blue gold (AuIn$_{2}$); GGA-PBEsol; density of states N(E) averaged over approximately E$_{F}$ ± 0.2 eV: 0.349 states/eV per atom; ⟨v$_{F}$⟩: 11.32 10⁵ m/s
NiAs-type scandium monotelluride (10$\bar{1}$0) surface, slab thickness = 3.5 Å; GGA-PBE; density of states N(E) averaged over approximately E$_{F}$ ± 0.2 eV: 1.017 states/eV per atom
B1 titanium carbide (110) surface, slab thickness = 9.2 Å; DFT-LDA; density of states N(E) averaged over approximately E$_{F}$ ± 0.2 eV: 0.398 states/eV per atom
ZrNbCN (11$\bar{2}$0) surface (R3m, No. 160), slab thickness = 8.0 Å; rev-vdW-DF2 (remark: doubtful); density of states N(E) averaged over approximately E$_{F}$ ± 0.2 eV: 0.417 states/eV per atom
MgPb (Pmma, No. 51); GGA-PBEsol; density of states N(E) averaged over approximately E$_{F}$ ± 0.2 eV: 0.416 states/eV per atom; ⟨v$_{F}$⟩: 11.64 10⁵ m/s
TaSi$_{2}$C$_{3}$ (11$\bar{2}$0) surface (P3m1, No. 156), slab thickness = 4.7 Å; GGA-PBEsol; density of states N(E) averaged over approximately E$_{F}$ ± 0.2 eV: 0.279 states/eV per atom
MnP-type nickel monosilicide (001) surface, slab thickness = 11.2 Å; GGA-PBE; density of states N(E) averaged over approximately E$_{F}$ ± 0.2 eV: 0.416 states/eV per atom
nickel disilicide (NiSi$_{2}$) (Fm$\bar{3}$m, No. 225); vdW-DF-cx; density of states N(E) averaged over approximately E$_{F}$ ± 0.2 eV: 0.297 states/eV per atom; ⟨v$_{F}$⟩: 6.940 10⁵ m/s
TiSnS$_{4}$ (C2/m, No. 12), isolated sheet, 1L; DFT-LDA; density of states N(E) averaged over approximately E$_{F}$ ± 0.2 eV: 0.161 states/eV per atom
VPtSi, (110)-oriented film, ≈8-Å-thick layer, indices in the ordered crystal's lattice basis; GGA-PBEsol; density of states N(E) averaged over approximately E$_{F}$ ± 0.2 eV: 0.814 states/eV per atom; spin polarisation of the electronic states near the Fermi level: 31.44 %; largest single-site spin moment (m$_{max}$): 1.543 μ_B
ordered Zr$_{0.5}$Ti$_{0.5}$Si$_{2}$ (010) surface (Amm2, No. 38), slab thickness = 5.4 Å; revPBE; density of states N(E) averaged over approximately E$_{F}$ ± 0.2 eV: 0.785 states/eV per atom
bcc gold (001) surface, slab thickness = 14.9 Å; revPBE; density of states N(E) averaged over approximately E$_{F}$ ± 0.2 eV: 0.283 states/eV per atom
FeTaSe$_{4}$ (Cm, No. 8), isolated sheet, thickness of 2 layers; r2SCAN+rVV10 (remark: doubtful); density of states N(E) averaged over approximately E$_{F}$ ± 0.2 eV: 0.238 states/eV per atom
tetragonal FeTe (P4/nmm), sheet, 1 layer; PBE+D3(BJ) (remark: doubtful); density of states N(E) averaged over approximately E$_{F}$ ± 0.2 eV: 0.454 states/eV per atom; spin polarisation of the electronic states near the Fermi level: -7.20 %
rutile tungsten dioxide (100) surface, slab thickness = 12.5 Å; GGA-PBEsol; density of states N(E) averaged over approximately E$_{F}$ ± 0.2 eV: 0.304 states/eV per atom
tungsten (W), (001)-oriented film, ≈14-Å-thick layer; DFT-LDA; density of states N(E) averaged over approximately E$_{F}$ ± 0.2 eV: 0.720 states/eV per atom